DFT results

Q: What does PBEsol give for LaCo2NiB2 (space group Cmmm)?
A: The magnetization M is 0.00 Bohr magnetons per atom.

Q: What does r2SCAN give for CsF3 (cesium trifluoride) (space group R-3m)?
A: The magnetization M is 0.00 Bohr magnetons per atom.

Task: estimate the r2SCAN result for Ti6NbMo (space group R-3m) (remark: the magnetic order is undecided).
Answer: magnetization M 0.00 Bohr magnetons per atom

Q: What does r2SCAN give for CaYNi2O4 (space group P4/mmm) (remark: the magnetic order is undecided)?
A: The magnetization M is 0.00 Bohr magnetons per atom.